r2SCAN run on Ni2ThGe2 (space group I4/mmm) finished: resistivity times mean free path along worst axis = 14.4 ×10⁻¹⁶ Ω m²
r2SCAN run on In3Rh4Mg (space group I4/mmm) finished: interband ε2 (0.5 eV) = 16, interband ε2 (0.75 eV) = 20, interband ε2 (1 eV) = 26, interband ε2 (1.25 eV) = 25, interband ε2 (1.5 eV) = 22, interband ε2 (2 eV) = 19